Computed values

## rhombohedral In3Ga3AlP7 (R3m)
PBEsol results
lowest zone-center optical phonon frequency (negative if imaginary): 35.09 1/cm

## Sr2HfS4 (I4/mmm)
AM05 results
lowest zone-center optical phonon frequency (negative if imaginary): -66.24 1/cm